amorphous In-Ga-Zn oxide (In:Ga:Zn = 1:2:1), O atom (bonded to 1 In, 2 Ga and 1 Zn; 2.94 Å from the defect) at interstitial H (charge -1; as H on metal; nearest metals Ga at 1.6 Å, Ga at 2.4 Å, Ga at 2.7 Å, Ga at 2.8 Å and Zn at 3.4 Å); DFT-r2SCAN (remark: such values missed their lab check; a learned potential made the glass; usually not the lowest form at this charge); C_Q(¹⁷O) 1.81 MHz; quadrupole asymmetry parameter η 0.44
BH on Rh(111), slab area 1.01 × 10⁻¹⁴ cm² per cell; RPBE//rev-vdW-DF2; mean energy of formation per adsorbate from BH3(g) and H2(g) at 15.9 per nm² -1.48 eV; mean energy of formation per adsorbate from BH3(g) and H2(g) at 17.9 per nm² -1.29 eV; mean energy of formation per adsorbate from BH3(g) and H2(g) at 19.9 per nm² -1.16 eV; mean energy of formation per adsorbate from BH3(g) and H2(g) at 23.8 per nm² -0.86 eV
amorphous In-Zn mixed oxide with a molar In-to-Zn ratio of 1:3, Zn atom (neighbours O at 1.89, 1.90, 2.11 and 2.26 Å; nearest metal Zn at 2.85 Å; 3.63 Å from the defect) at interstitial H (charge +1; as a hydroxyl; nearest metals Zn at 2.1 Å, Zn at 2.4 Å, In at 2.6 Å, In at 2.7 Å and Zn at 2.7 Å); HSE06 ΔSCF on r²SCAN geometries (remark: not checked against measurements; a learned potential made the glass; includes a lasting rearrangement of the glass; without the cell's charged background, about 0.2 eV higher per unit of positive charge); EB(Zn 2p) − ⟨EB(Zn 2p, defect-free film)⟩ 0.67 eV
wurtzite AlN with Ca on 16.7% of the cation sites and Zr on 16.7% of the cation sites, (0001) film at 0% biaxial strain, one quasi-random Al32Ca8Zr8N48 cell; DFT-PBEsol (remark: the same calculation in HSE06 missed its lab check); computed band-gap energy (counting any defect levels) 1.6 eV
product complex of the gas-phase ligand exchange Ti(N(CH3)2)4 + AlH3 → TiH(N(CH3)2)3 + AlH2(N(CH3)2), S = 0; PW6B95-D3(BJ)//ωB97X-D3(BJ) (remark: not checked against measurements); H − H(separated reactants) at 298 K -147.8 kJ mol⁻¹
gas-phase reaction ZrCl4(thf) → ZrCl4 + THF, thf: tetrahydrofuran; a collision-limit estimate on CCSD(T)//PBE0-D3(BJ) (remark: not checked against measurements); log10 of the upper-bound first-order rate constant (s⁻¹) in the high-pressure limit at 200 °C 7.7; log10 of the upper-bound first-order rate constant (s⁻¹) in the high-pressure limit at 300 °C 9.5; log10 of the upper-bound first-order rate constant (s⁻¹) in the high-pressure limit at 400 °C 10.7
bare Ru(0001), inhibitor layer of methanethiol (bound by MeSH → CH3S* + ½ H2), 1.57 nm² cell; rev-vdW-DF2//r²SCAN+rVV10 (remark: r2SCAN+rVV10 missed its lab check on layers' densities and losses); reaction energy per added molecule from 5.1 to 5.7 per nm² -1.44 eV; reaction energy per added molecule from 5.7 to 6.3 per nm² -1.34 eV; reaction energy per added molecule from 6.3 to 7 per nm² -0.36 eV
amorphous Ga-Zn mixed oxide with a molar Ga-to-Zn ratio of 1:5, Zn atom (neighbours O at 1.98, 2.01 and 2.02 Å; nearest metal Zn at 2.58 Å; 1.64 Å from the defect) with the most spin in its sphere at an O vacancy (charge +1; the missing O was bonded to 4 Zn; nearest metals Zn at 1.6 Å, Zn at 2.1 Å, Zn at 2.7 Å, Zn at 2.7 Å and Ga at 3.2 Å); LAK on r²SCAN geometries (remark: a learned potential made the glass; this form is never the stable one in HSE06); site-projected s spin magnetisation (PAW sphere) 0.065 electrons; p-orbital spin population in the atom's PAW sphere 0.055 electrons; spin-up minus spin-down d occupation in the atom's PAW sphere 0.013 electrons
gaseous WCl3(OH), name: trichloro(hydroxo)tungsten; B2GP-PLYP-D3(BJ)//ωB97X-D3(BJ) (remark: the singlet is spin-contaminated, so the true gap is probably about twice this); ΔE_elec(singlet − triplet) 0.32 eV
reaction MoF2Cl3(g) + e⁻ → MoF2Cl2⁺(g) + Cl(g) + 2e⁻; B2GP-PLYP-D3(BJ)//ωB97X-D3(BJ) (remark: not checked against measurements); 0 K thermochemical limit for the reaction 11.31 eV
the gas-phase reaction SnH3Et → SnH2 + C2H6; CCSD(T)//PBE0-D3(BJ) (remark: not checked against measurements); reaction enthalpy at 298 K 49.3 kJ mol⁻¹
HF2⁻-induced splitting of SiH2(OH)-Ge(SiH3)3 (SiGe model cluster) at its Si–Ge bond under aqueous conditions, 3 additional explicit H₂O, etchant at 1 mol L⁻¹, associative reaction path; ωB97M-V/SMD//B3LYP-D4 (remark: this method missed its lab check; rough, as its top isn't a saddle; ωB97M-V's barriers for Ge and SiGe are far above those from measured etch rates); gas-phase electronic component of the free-energy barrier at 25 °C 11.2 kJ mol⁻¹; continuum solvation component of the Gibbs free energy barrier at 25 °C -4.2 kJ mol⁻¹; zero-point energy contribution to the Gibbs free energy of activation at 25 °C 5.6 kJ mol⁻¹; ΔH_therm contribution to ΔG‡(25 °C) 3.5 kJ mol⁻¹; -TΔS term in the Gibbs free energy barrier at 25 °C 46.0 kJ mol⁻¹
InSb-I, point defect Mo_In; DD-RSH-CAM (remark: an unsure finite-size correction; spin-orbit coupling matters here, and is left out; less sure for a partly filled d or f shell; this method missed its lab check); ε(+/0) − Ev 0.29 eV; Ec − ε(+/0) 0.15 eV
the gas-phase dissociation TiCpH⁻ → TiCp + H⁻; ωB97M-V//ωB97X-D3(BJ) (remark: not checked against measurements; a ground state's spin is unsure; more diffuse functions might bind the anion more); D(0 K) 2.67 eV
Si dangling bond (backed by two Si and one O) near the interface of SiO2 on Si(001) (model 3), 0.7 Å into the Si from interface 2, total charge 0, reaction: Si• + HF → Si-F + H; HISS (remark: one path at one site in one model; the released atom ends up bonded, not free; not checked against measurements); energy of reaction (final minus initial state) -0.74 eV
methylated a-SiO2 representing SiOCH, with surface densities of 2.8 nm⁻² for Si-CH3 and 1.4 nm⁻² for OH, bis(ethylcyclopentadienyl)ruthenium adsorbed on a full inhibitor layer of octylphosphonic acid (bound by OctPO3H2 + OH* → PC8H18O3* + H2O; 0.7 per nm²), 1.45 nm² of surface per supercell; transition-state theory on ωB97M-V//r²SCAN+rVV10 (remark: not checked against measurements; one patch of a glass that a learned potential made; the slab may have a lower form; with estimated vibrations); Arrhenius Ea for molecular desorption at 250 °C 0.92 eV; decadic logarithm of the molecular desorption rate constant in s⁻¹ at 150 °C 7.3; decadic logarithm of the molecular desorption rate constant in s⁻¹ at 250 °C 9.4; decadic logarithm of the molecular desorption rate constant in s⁻¹ at 350 °C 10.8